Computed values

| Formula | System | Method | Remark | Result |
|---|---|---|---|---|
| initially clean Cu(111) with 9.1 H atoms added per nm² | recoil ejection of CuH from the surface, CuH kicked as a unit along the outward surface normal, shared ligands included, 9 Cu-Cu, 1 Cu-H and 2 H-Cu surface bonds, Cu 0.93 Å below the topmost atom, 0.66 nm² supercell, T = 0 K, one 5.359 eV recoil trajectory, fragment taken as the kicked atoms with whatever ligands clung to them, less any lost | r2SCAN molecular dynamics | - | rise of the departing fragment at a time of 136.15 fs 3.51 Å; rise of the departing fragment at a time of 188.49 fs 4.00 Å |
| rearranged form of bare monoclinic HfO2(001), then modified (O replaced by 2 F: 0.9 per nm²) | recoil ejection of Hf from the surface, kick along the outward normal to the Hf atom, which has 5 Hf-O and 1 Hf-F bonds to the surface and lies 1.20 Å below the highest atom, 1.06 nm² cell at 0 K, one trajectory after a recoil of 18.36 eV, the departing fragment being the kicked atoms with any ligands that hung on them, less any that have broken away | r2SCAN molecular dynamics | - | rise of the departing fragment at a time of 13.32 fs 0.58 Å; rise of the departing fragment at a time of 24.37 fs 1.03 Å; rise of the departing fragment at a time of 38.99 fs 1.56 Å; rise of the departing fragment at a time of 52.48 fs 2.01 Å; rise of the departing fragment at a time of 70.02 fs 2.54 Å; rise of the departing fragment at a time of 89.62 fs 3.02 Å |
| TiN(100), N→O substituted (8.4 nm⁻²), from the bare surface | recoil ejection of TiO3 from the surface, single trajectory, E_recoil = 23.21 eV, TiO3 with its bridging ligands kicked collectively along the outward normal, 2 Ti–N + 12 O–Ti bonds to the surface, Ti depth 0.36 Å below the top atom, cell area 0.71 nm², 0 K, leaving fragment = kicked atoms + ligands still attached − any lost | r2SCAN molecular dynamics | - | rise of the departing fragment at a time of 7.99 fs 0.54 Å; rise of the departing fragment at a time of 16.32 fs 1.06 Å; rise of the departing fragment at a time of 24.79 fs 1.54 Å; rise of the departing fragment at a time of 34.92 fs 2.04 Å; rise of the departing fragment at a time of 47.18 fs 2.54 Å; rise of the departing fragment at a time of 60.99 fs 3.01 Å |
| monoclinic ZrO2(-111) after hydroxylation, with 4.5 bridging OH per nm² | recoil ejection of Zr from the surface, kick along the outward normal to the Zr atom, which has 6 Zr-O bonds to the surface and lies 2.05 Å below the highest atom, 1.33 nm² cell at 0 K, one trajectory after a recoil of 23.0 eV, the departing fragment being the kicked atoms with any ligands that hung on them, less any that have broken away | r2SCAN molecular dynamics | may be off, as the trajectory didn't conserve energy well | rise of the departing fragment at a time of 7.85 fs 0.54 Å; rise of the departing fragment at a time of 16.21 fs 1.07 Å; rise of the departing fragment at a time of 23.68 fs 1.51 Å; rise of the departing fragment at a time of 34.18 fs 2.03 Å; rise of the departing fragment at a time of 47.68 fs 2.54 Å; rise of the departing fragment at a time of 64.18 fs 3.02 Å |
| α-quartz SiO2(0001) with 9.7 nm⁻² of geminal silanols and 4.2 nm⁻² of added HCl | recoil ejection of Cl from the surface, kick along the outward normal to the Cl atom, which has no covalent bonds to the surface and lies 1.03 Å below the highest atom, 1.44 nm² cell at 0 K, one trajectory after a recoil of 2.07 eV, the departing fragment being the kicked atoms with any ligands that hung on them, less any that have broken away | r2SCAN molecular dynamics | may be off, as the trajectory didn't conserve energy well | rise of the departing fragment at a time of 155.8 fs 3.52 Å; rise of the departing fragment at a time of 193.09 fs 4.01 Å; rise of the departing fragment at a time of 243.39 fs 4.51 Å; rise of the departing fragment at a time of 294.81 fs 5.00 Å; rise of the departing fragment at a time of 342.34 fs 5.50 Å; rise of the departing fragment at a time of 394.16 fs 6.01 Å |
| F-substituted monolayer MoS2 (2.9 F per nm² on S sites) | recoil ejection of MoF from the surface, collective outward surface-normal recoil of 11.29 eV on MoF with its co-shared ligands, 3 Mo-S, 2 Mo-F and 1 F-Mo substrate bonds, Mo 1.51 Å below the highest atom, 1.40 nm² cell, 0 K, one trajectory, ejecta = kicked atoms and ligands that came along, less those that separated | r2SCAN molecular dynamics | - | rise of the departing fragment at a time of 13.73 fs 0.56 Å; rise of the departing fragment at a time of 28.15 fs 1.02 Å; rise of the departing fragment at a time of 46.95 fs 1.53 Å; rise of the departing fragment at a time of 65.55 fs 2.01 Å; rise of the departing fragment at a time of 88.39 fs 2.55 Å; rise of the departing fragment at a time of 108.01 fs 3.00 Å |
| initially clean Al(111) with 7.3 Cl atoms added per nm² | recoil ejection of AlCl2 from the surface, outward normal recoil of the entire AlCl2 group, E = 6.847 eV (2 Al-Cl bonds to the substrate, Al depth 2.07 Å from the topmost atom), 0.83 nm² lateral cell, 0 K, 1 trajectory, ejected fragment = kicked atoms + ligands carried along − any that split off | r2SCAN molecular dynamics | the fragment may still share charge with the slab where its flight was stopped | rise of the departing fragment at a time of 14.95 fs 0.54 Å; rise of the departing fragment at a time of 29.46 fs 1.02 Å; rise of the departing fragment at a time of 48.85 fs 1.56 Å; rise of the departing fragment at a time of 71.98 fs 2.04 Å; rise of the departing fragment at a time of 113.08 fs 2.53 Å |
| initially bare Si(100), with buckled dimers (p(2×2)), then modified (added Br: 13.5 per nm²) | recoil ejection of SiBr3 from the surface, kick along the outward normal to the group SiBr3 as a whole, which has 1 Si-Si bond to the surface and whose Si lies 2.04 Å below the highest atom, 1.18 nm² cell at 0 K, one trajectory after a recoil of 2.562 eV, the departing fragment being the kicked atoms with any ligands that hung on them, less any that have broken away | r2SCAN molecular dynamics | - | rise of the departing fragment at a time of 739.12 fs 3.51 Å |